Simulation summary

[DFT (PBEsol)] monoclinic AlScO₃ in P2₁/m, #11 (remark: without LO-TO splitting): maximum zone-center phonon frequency (no LO-TO splitting) = 793 cm-1